DFT results

A Hg-for-Al substitution (next to 1 Al and 4 Au) in tetragonal Al6Au2Ba2Si3 (space group I4mm, #107) (1-in-12 replacement) was studied in DFT-HSE06, where its density of electronic states g(E) within roughly 0.4 eV on either side of the Fermi level equals 0.269 states/eV per atom.
A Nb-for-Hf substitution (site 1 of 2) in monoclinic SnHf3S8 (space group P2/m, #10) (1-in-6 replacement) was studied in r²SCAN+D3(BJ) (remark: doubtful), where its substitutional energy equals 2.26 eV.